Computed values

The N_{i}–S_{O} center in monoclinic HfO2 [#14] was studied in DFT-HSE06 (remark: S_O–N_i(+5) can rearrange into a lower defect; S_O–N_i(+5) may not be converged; S_O–N_i can rearrange into a lower defect; a level of S_O–N_i may be missing), where its spin magnetic moment in the +5 charge state equals 0 Bohr magnetons.

The (100) surface of Mn2Si(P2O7)2 [C2/c] (ending in Mn over O) was studied in r²SCAN+U, where its offset of occupied surface levels above the VB edge equals 0.34 eV, its lowest empty surface level below the bottom of the conduction band equals 0.22 eV and its mean tensile surface stress (τ11 + τ22)/2 equals -2.4 N/m.

Within r²SCAN on a learned potential's paths, Ba migration by the vacancy mechanism in Ba2WO3F4 [Cc] (charge: 2, path: the easiest that leads in all three directions) is found to have a 3D migration barrier of 1.52 eV.

A random alloy of Al0.733V0.267Sb [F-43m] was studied in r²SCAN+rVV10, where its energy of mixing equals 8.3 meV/atom, its interaction parameter Ω equals 0.085 eV per shared site, its net spin magnetic moment per atom equals 0.27 μB per atom, its theoretical density equals 4.38 g/cc and its (V − V_Vegard)/V_Vegard equals 0.6 %.

Within DFT-r2SCAN, a (01-12)-oriented surface of zirconium ruthenium antimonide Zr2Ru3Sb2 [#160] (top layer 2 Sb, then 2 Ru, from the bulk band edges) is found to have a VBM depth below vacuum of 4.7 eV.

the Ca2CuFeO3S(001) surface [#129] (top layer half a plane of Cu, then S) was studied in DFT-r2SCAN, where its μ_loc (topmost Fe atoms) equals 3.59 Bohr magnetons.

A (101)-oriented surface of thallium europium molybdenum oxide TlEuMo2O8 [#126] (top layer half a plane of Tl, then O) was studied in DFT-r2SCAN, where its outward relaxation of surface Tl atoms relative to the slab center equals -0.15 Å.

the Cl2O7Pr2Ta2(010) surface [#12] (top layer Cl2O7Pr2Ta2, then Cl2O7Pr2Ta2, from the bulk band edges) was studied in DFT-HSE06 (remark: 4f levels left out), where its VBM depth below vacuum equals 7.3 eV.

Within r²SCAN+rVV10 with HSE06 band edges, H_{i} in barium zinc tin sulfide BaZnSnS4 [#43] (growth conditions giving the lowest defect formation energy) is found to have a defect formation energy at the valence band maximum (q = +1) of -0.50 eV, a defect formation energy at the valence band maximum (q = 0) of 2.06 eV and a defect formation energy at the valence band maximum (q = -1) of 3.77 eV.

Within r²SCAN+U+rVV10, the (10-11) surface of TiBr2 [P-3m1] (ending in Br over Ti) is found to have a μ_loc (topmost Ti atoms) of 1.60 Bohr magnetons.

Within DFT-r2SCAN, a (010)-oriented surface of Sc3IrAg2 intermetallic [#65] (top layer Sc2IrAg, then Sc2Ag2) is found to have an outward relaxation of surface Ir atoms relative to the slab center of -0.27 Å, an outward relaxation of surface Ag atoms relative to the slab center of -0.14 Å and an outward relaxation of surface Sc atoms relative to the slab center of 0.04 Å.

The (110) surface of Ag2SnTe2S [Cmc21] (ending in SnTeS over Ag) was studied in r²SCAN+rVV10, where its outward relaxation of surface Te atoms relative to the slab center equals 0.14 Å, its outward relaxation of surface Sn atoms relative to the slab center equals -0.66 Å and its outward relaxation of surface S atoms relative to the slab center equals 0.07 Å.

Within r²SCAN with HSE06 band edges, Al_{Zn} in chalcopyrite-type GeP2Zn (growth conditions giving the lowest defect formation energy) (remark: further charges may be stable) is found to have a midgap formation energy of 0.30 eV.

Within r²SCAN+U, the pyrochlore Mn2O7Sc2(110) surface (top layer half a plane of O, then half a plane of MnSc, half a plane of O and MnScO3, from the bulk band edges) is found to have an E_vac − E_CBM of 5.0 eV.

Within r²SCAN with HSE06 band edges, Mg_{Zn} in magnesium zinc oxide MgZnO2 [#26] (growth conditions giving the lowest defect formation energy) is found to have a midgap formation energy of 0.15 eV.

V_{Zn} in zinc beryllium oxide Zn3BeO4 [#31] (2a (0, 0.15, 0)) was studied in r²SCAN with HSE06 band edges, where its E(−/2−) - E_VBM equals 1.67 eV and its E_CBM - E(−/2−) equals 1.81 eV.